Crystal, Space group, Theory, Magnetic moment [μB/atom]
Fe2CoNi, P4/mmm, DFT-PBE, 1.79